Calculated properties

compound, symmetry, system, method, remark, result
(2×2) phase of fcc-site O on Ir(111) at 1/4 ML coverage, -, "I atom (bonded to Ti, and to Ir of the surface) of intact adsorbed TiI4, coverage 0.98 per nm²", r2SCAN ΔSCF on r2SCAN+rVV10 geometries, "not checked against measurements; at best metastable, as a reacted form is lower; a bond of the surface opens", "core-level I 3d5/2 binding-energy shift (relative to I bonded to Ti in gaseous titanium tetraiodide, after adding the adsorbate-free surface's work function) -1.67 eV; initial-state part of the I 3d5/2 shift (relative to I bonded to Ti in gaseous titanium tetraiodide, after adding the adsorbate-free surface's work function) 0.54 eV; final-state (screening) part of the I 3d5/2 shift (relative to I bonded to Ti in gaseous titanium tetraiodide, after adding the adsorbate-free surface's work function) -2.21 eV"
HfZrO4, Pc, "Pt substituting for Hf, polar orthorhombic phase, Hf and Zr in alternate (001) planes, charge -3, spin 1/2, about C1 symmetry, nucleus: Zr with 7 O at 2.02 to 2.33 Å and 1 Pt at 2.77 Å, 2.77 Å from the atom with the most spin", PBEsol on HSE06 geometries, not checked against measurements; this charge is never the stable one, CQ(⁹¹Zr) -34.6 MHz
RuSi, Pm-3m, "Ir dissolved, rich limits set by the pure elements or spontaneous vacancies, ignoring other compounds", r²SCAN, this method missed its lab check; this route is in doubt, "activation energy for Ru-vacancy-mediated diffusion at equilibrium under Ru-rich conditions, referenced to the most stable site 4.85 eV; equilibrium Ea for Si-vacancy-assisted diffusion from the ground-state site, Ru-rich 5.00 eV; equilibrium Ea for Ru-vacancy-assisted diffusion from the ground-state site, Si-rich 4.58 eV; activation energy for Si-vacancy-mediated diffusion at equilibrium under Si-rich conditions, referenced to the most stable site 5.81 eV"
F-43m ZnTe containing 5.6×10²⁰ cm⁻³ of Li_Zn defects (3.12% of Zn sites), -, "periodic array of neutral dopants, at the undoped r2SCAN+rVV10 lattice, no spin-orbit coupling", LAK on r2SCAN geometries, the same calculation in HSE06 missed its lab check, calculated dopant-induced band-gap change ΔEg between host-derived band edges 0.015 eV
"SnSSe/SnS2 van der Waals bilayer sliding from AbC AcB to AbC BaC stacking, upper SnSSe layer with S facing SnS2, Se facing vacuum and Sn in between", -, "sites lettered from the bottom, anions in capitals, strained to a common lattice", DFT-LDA, not checked against measurements, "a 3.656 Å; change in the electrostatic potential step (top vacuum minus bottom vacuum) -73.6 mV; out-of-plane 2D switchable polarisation (magnitude of ΔPz/2) 0.326 pC/m; interlayer sliding barrier, starting from the AbC BaC stacking 27.61 meV per unit cell; ΔEb/A for sliding out of AbC BaC stacking 2.385 meV/Å^2; interlayer sliding barrier, starting from the AbC AcB stacking 20.78 meV per unit cell"
transition state for protolytic elimination of HCl from ZrCl4 + CH3CH(CH3)OH to form Zr(CH3CH(CH3)O)Cl3 in the gas phase, -, singlet path, ωB97X-D3(BJ), -, length of the forming H–Cl bond 1.42 Å; H–Cl Mayer bond order (forming bond) 0.69
α-cristobalite SiO2(101) with 4.9 single silanols per nm², -, "reaction O-Ta(NMe2)4* + O → O-Ta(NMe2)3(NMeCH2)* + OH (hydrogen abstraction by a radical; following O-H* + Ta(NMe2)5 → O-Ta(NMe2)4* + HNMe2; the grafted Ta is bonded to one O of the surface), 1.63 nm² cell", rev-vdW-DF2//r2SCAN+rVV10, not checked against measurements; other bonds change too, "net reaction energy including product desorption, from separated reactants to separated products -1.14 eV"
a single Ru adatom on Cu(100) with Sn in a quarter of its top layer, -, -, r2SCAN+rVV10, "a lower site may have been missed; the adatom is metastable, as it's lower once it enters or rearranges the surface; the adatom is partly embedded, or the surface buckles under it; the added element's arrangement is assumed", "minimum adatom–Cu distance in the ground-state adsorption geometry 2.40 Å; adsorption height at the most stable site, measured from the clean surface's topmost atom 1.15 Å; Bader charge q in the most favorable site -0.07 e; Hirshfeld spin moment (absolute value) of the adsorbed atom at its global-minimum adsorption site 2.05 Bohr magnetons"
wurtzite GaN, P6_3mc, "complex of Li substituting for Ga and Fe substituting for Ga, charge -2, spin 5/2, about Cs symmetry, nucleus: Li with 4 N at 2.03 to 2.08 Å, part of the defect, 3.13 Å from the atom with the most spin", HSE, -, smallest-magnitude principal component of the ⁷Li HFC tensor -0.03 MHz; ⁷Li principal hyperfine coupling constant of intermediate magnitude -0.31 MHz; largest-magnitude principal value of the ⁷Li hyperfine tensor 2.67 MHz
Hf0.5Zr0.5O2:Ba (6.25 cat%) in the monoclinic P21/c phase with compensating V_O on 3.12% of sites, -, "clamped to the polar phase's (001) plane at +2% biaxial strain, in its own lowest orientation, one quasi-random Hf15Zr15Ba2O62 cell", r2SCAN+rVV10, not checked against measurements, energy above the polar Pca2_1 film -23.2 meV per formula unit
wurtzite ZnO, P6_3mc, "Cr substituting for Zn, charge +1, spin 3/2, about Cs symmetry, nucleus: O with 1 Cr at 1.89 Å and 3 Zn at 2.04 Å, 1.89 Å from the atom with the most spin", HSE, -, ¹⁷O isotropic hyperfine coupling constant 2.22 MHz; ¹⁷O anisotropic HFCC A_aniso (A∥ = A_iso + 2A_aniso) 2.99 MHz; CQ(¹⁷O) -1.56 MHz; quadrupole asymmetry parameter 0.20; integrated spin magnetization in the atom's Voronoi volume 0.031 electrons; net s-electron spin within the atom's projector augmented-wave sphere -0.001 electrons
CuAu-I ordered InGaAs2, P-4m2, "complex of a Ga monovacancy and Sn substituting for In, an ordered alloy, in its lowest form at each charge", HSE, not checked against measurements, "CTL (-1/-2) referenced to the valence band edge, cell volume changed hydrostatically by -1.5% 0.329 eV; CTL (-1/-2) referenced to the valence band edge, cell volume changed hydrostatically by +1.5% 0.360 eV; thermodynamic transition level ε(-1/-2) relative to the valence band maximum under -2% biaxial strain in the (001) plane 0.249 eV; thermodynamic transition level ε(-1/-2) relative to the valence band maximum under +2% biaxial strain in the (001) plane 0.410 eV; (-1/-2) charge transition level above the VBM at -1% strain under uniaxial stress along [100] of the tetragonal cell, most favorable defect orientation 0.284 eV; (-1/-2) charge transition level above the VBM at +1% strain under uniaxial stress along [100] of the tetragonal cell, most favorable defect orientation 0.334 eV"